Calculated properties

- wurtzite AlN (space group P63mc), Pd on Al's site, charge +2, spin 1/2, about Cs symmetry, nucleus: N with 3 Al at 1.90 to 1.95 Å and 1 Pd at 1.98 Å, 1.98 Å from the atom with the most spin, mean of 2 alike: r²SCAN on HSE06 geometries (remark: in a test radical the isotropic part was over 25% off the all-electron value) isotropic ¹⁴N hyperfine coupling a 18.5 MHz, axial ¹⁴N hyperfine coupling b (A∥ = a + 2b) 12.8 MHz
- wurtzite GaN (space group P63mc), Fe on Ga's site next to Li on Ga's site, charge +1, spin 3, about Cs symmetry, nucleus: N with 3 Ga at 1.95 to 1.96 Å and 1 Li at 2.20 Å, 3.85 Å from the atom with the most spin, mean of 2 alike: PBEsol on HSE06 geometries (remark: may be spin-contaminated; not a gapped ground state in this method) isotropic ¹⁴N hyperfine coupling a 2.17 MHz, axial ¹⁴N hyperfine coupling b (A∥ = a + 2b) 3.43 MHz, quadrupole coupling eQVzz/h of ¹⁴N 1.44 MHz, net spin on the atom (in its Voronoi cell) 0.469 electrons